Calculated properties

r²SCAN+rVV10 run on TiC/AlN/TiC stack in short circuit ((0001)-oriented wurtzite film, Ti-terminated (111) electrodes), 8 cation planes thick, rock-salt TiC strained to fit the film, abrupt single-domain model, at the interface that the polarization points away from (remark: not checked against measurements) finished: areal density of N(film)–Ti(electrode) contacts = 12.0 per nm², minimum N(film)–Ti(electrode) interatomic distance d_min = 2.03 Å, average contact length d_avg from nitrogen in the film to titanium in the electrode = 2.03 Å, areal density of Al(film)–Ti(electrode) contacts = 36.0 per nm², minimum Al(film)–Ti(electrode) interatomic distance d_min = 3.17 Å, average contact length d_avg from aluminum in the film to titanium in the electrode = 3.17 Å
r²SCAN+rVV10 run on shorted capacitor of wurtzite Al0.67Sc0.33N (0001) on Ti-ended TiN(111) and under Ru(0001), 8 cation planes thick, ordered alloy with zigzag chains of the rarer cation, rock-salt TiN and hcp Ru strained to fit the film, abrupt single-domain model, polarized toward the top interface, at the interface that the polarization points away from (remark: not checked against measurements; the bottom electrode is strained by up to 5.6%) finished: areal density of N(film)–Ti(electrode) contacts = 25.3 per nm², minimum N(film)–Ti(electrode) interatomic distance d_min = 2.22 Å, average contact length d_avg from nitrogen in the film to titanium in the electrode = 2.30 Å, areal density of Al(film)–Ti(electrode) contacts = 14.5 per nm², minimum Al(film)–Ti(electrode) interatomic distance d_min = 2.63 Å, average contact length d_avg from aluminum in the film to titanium in the electrode = 2.87 Å
r²SCAN+rVV10 run on TiB₂(0001)/w-AlN(0001)/TiB₂(0001) junction in short circuit with Ti termination of both electrodes, 8 cation planes thick, AlB2-type TiB2 strained to fit the film, abrupt single-domain model, at the interface that the polarization points away from (remark: not checked against measurements) finished: areal density of N(film)–Ti(electrode) contacts = 36.0 per nm², minimum N(film)–Ti(electrode) interatomic distance d_min = 2.41 Å, average contact length d_avg from nitrogen in the film to titanium in the electrode = 2.42 Å, areal density of Al(film)–Ti(electrode) contacts = 36.0 per nm², minimum Al(film)–Ti(electrode) interatomic distance d_min = 2.88 Å, average contact length d_avg from aluminum in the film to titanium in the electrode = 2.89 Å
r²SCAN+rVV10 run on TiN/Al₀.₆₇Sc₀.₃₃N/TiN stack in short circuit ((0001)-oriented wurtzite film, Ti-terminated (111) electrodes), 8 cation planes thick, ordered alloy with zigzag chains of the rarer cation, rock-salt TiN strained to fit the film, abrupt single-domain model, with 1 N added for each outermost cation at its top interface, polarized toward the top interface, at the interface that the polarization points toward (remark: not checked against measurements; the electrode is strained by up to 5.6%) finished: areal density of N(film)–Ti(electrode) contacts = 32.6 per nm², minimum N(film)–Ti(electrode) interatomic distance d_min = 1.91 Å, average contact length d_avg from nitrogen in the film to titanium in the electrode = 1.97 Å, areal density of Al(film)–Ti(electrode) contacts = 10.9 per nm², minimum Al(film)–Ti(electrode) interatomic distance d_min = 3.09 Å, average contact length d_avg from aluminum in the film to titanium in the electrode = 3.19 Å